- GaAlPSb in R3m, #160: revPBE (remark: doubtful) DOS within ~0.2 eV of E_F 0.027 states/eV per atom
- ZrCo₆Ge₆ in P6/mmm, #191, (101̄1) face, 11.5 Å film: PBE specific surface energy 1.5 J m-2